Computed values

- free pair of neutral carbon and oxygen atoms, lowest state found, E(AB) − E(A) − E(B): scalar-relativistic ωB97M-V (remark: not checked against measurements) two-body interaction energy at 0.25 Å separation 744.7 eV, two-body interaction energy at 0.3 Å separation 508.0 eV, two-body interaction energy at 0.35 Å separation 366.3 eV, two-body interaction energy at 0.4 Å separation 269.2 eV, two-body interaction energy at 0.45 Å separation 194.2 eV, two-body interaction energy at 0.5 Å separation 136.9 eV